r2SCAN+rVV10 run on HfSiS/SnSe2 monolayer finished: unrelaxed work of separation = 0.265 J/m², spacing = 3.32 Å, work function of the contact = 4.75 eV, change of vacuum level on adding the sheet = 0.505 eV